Simulation summary

| Crystal | Theory | Remark | Distance to the nearest Cu atom (at its lowest site) [Å] | Height above the clean surface's outermost atom (at its lowest site) [Å] | Bader charge (at its lowest site) [e] | Magnitude of its Hirshfeld spin moment (at its lowest site) [μB] |
|---|---|---|---|---|---|---|
| single Cu adatom on Cu(100) with 25% of the surface-layer atoms replaced by Mo | GGA-PBEsol | the added element's arrangement is assumed | 2.38 | 1.45 | -0.09 | 0.06 |